{"formula": "W3ReC4", "sg": "P-6m2, #187", "xc": "DFT-r2SCAN", "volume per atom [Å³ per atom]": 10.3}
{"formula": "Pt2InSn", "sg": "P-6m2, #187", "xc": "DFT-r2SCAN", "volume per atom [Å³ per atom]": 20.3}
{"formula": "LiHf3Re2", "sg": "P-3m1, #164", "xc": "DFT-r2SCAN", "volume per atom [Å³ per atom]": 17.4}
{"formula": "TaCoSi", "sg": "Pnma, #62", "xc": "DFT-PBEsol", "volume per atom [Å³ per atom]": 12.9}
{"formula": "ordered Hf0.5Ti0.5C", "sg": "R-3m, #166", "xc": "DFT-r2SCAN", "volume per atom [Å³ per atom]": 11.3}
{"formula": "Hf18Mo8B3", "sg": "C2/m, #12", "xc": "DFT-r2SCAN", "volume per atom [Å³ per atom]": 18.7}
{"formula": "TiCrB3", "sg": "Cmcm, #63", "xc": "DFT-r2SCAN", "volume per atom [Å³ per atom]": 8.5}
{"formula": "CsCl-type ScAl", "xc": "DFT-r2SCAN", "volume per atom [Å³ per atom]": 19.1}
{"formula": "Th2SnO2", "sg": "I4/mmm, #139", "xc": "DFT-r2SCAN", "volume per atom [Å³ per atom]": 20.8}
{"formula": "MnFeCoRh", "sg": "F-43m, #216", "xc": "DFT-r2SCAN", "volume per atom [Å³ per atom]": 12.8}
{"formula": "TiIr3Al2", "sg": "P4/mmm, #123", "xc": "DFT-r2SCAN", "volume per atom [Å³ per atom]": 13.9}
{"formula": "V2CoOs", "sg": "P4/mmm", "xc": "DFT-r2SCAN", "volume per atom [Å³ per atom]": 12.8}
{"formula": "Na3LuF6", "sg": "R3, #146", "xc": "DFT-r2SCAN", "volume per atom [Å³ per atom]": 14.1}
{"formula": "YGa3", "sg": "Pm-3m", "xc": "DFT-r2SCAN", "volume per atom [Å³ per atom]": 19.1}
{"formula": "RbC9", "sg": "P6/mmm, #191", "xc": "DFT-r2SCAN", "volume per atom [Å³ per atom]": 13.8}
{"formula": "PrIr4Ga", "sg": "Pmma, #51", "xc": "DFT-r2SCAN", "volume per atom [Å³ per atom]": 17.5}